Simulation summary

Task: estimate the r2SCAN result for Y6GeAs5 (space group C2/m, No. 12).
Answer: shear modulus 46.0 GPa, Young's modulus 116 GPa, Poisson ratio 0.26, density 5.47 g/cm³, hydrostatic bulk modulus 79.3 GPa and universal anisotropy index 0.93

Task: estimate the r2SCAN+rVV10 result for BaAu2InS4 (space group I222, No. 23) (remark: metallic, and in good metals electrons carry most of the heat).
Answer: bulk over shear modulus 2.99, longitudinal sound speed 3.11 km/s, transverse sound speed 1.50 km/s, mean sound speed 1.68 km/s, Debye temperature 173 K and minimum lattice thermal conductivity 0.41 W/(m K)

Task: estimate the r2SCAN result for CuZn7 (space group P-6m2, No. 187).
Answer: resistivity times mean free path along worst axis 12.1 ×10⁻¹⁶ Ω m²

Task: estimate the r2SCAN result for Ba12Pd6Bi (space group Im-3, No. 204).
Answer: energy of formation -0.5 eV per atom

Task: estimate the r2SCAN result for CaAu2P4 (space group Fddd).
Answer: energy of formation -0.4 eV per atom

Q: What does r2SCAN give for Y6MgAl3 (space group P21/m, No. 11)?
A: The states at the Fermi level per eV per atom of its element (Y 4d) is 1.01 and the states at the Fermi level per eV per atom of its element (Al 3p) is 0.36.

Task: estimate the r2SCAN result for Rh5Ir2Pt (space group I4/mmm).
Answer: energy of formation 0.0 eV per atom

Task: estimate the r2SCAN result for La5Sb (space group Cmmm, No. 65).
Answer: energy of formation -0.4 eV per atom